Compound & Method & Remark & Minimum Pt distance at the step's foot [Å] & Bader charge at the foot of the step [e] & Hirshfeld local magnetic moment magnitude at the bottom of the step [μ_B] \\
\hline
a single Zr adatom at a close-packed step of Pt(100) & r2SCAN+rVV10 & the adatom is metastable, as it's lower once it enters or rearranges the surface & 2.58 & 1.78 & 0.00 \\